Al₃GaGe₄Se₄ [C2/m, no. 12] by HLE16 -> orientationally averaged effective hole mass (harmonic average) 0.224 m_e
SiCl3 [R-3], -2.4% biaxial strain in the (0001) plane by r2SCAN+rVV10 -> orientationally averaged effective hole mass (harmonic average) 2.705 m_e